Computed values

| Formula | Symmetry | Functional | Average volume per atom [Å³/atom] |
|---|---|---|---|
| InAlP2 | Pmm2 | optB88-vdW | 23.4 |
| RbBaP | P6₃/mmc, #194 | HSE06 | 32.8 |
| Na₂AgAsTe₄ | I4̄, #82 | r2SCAN | 33.0 |
| CaScCuTe₃ | Cmcm, #63 | PBEsol | 25.5 |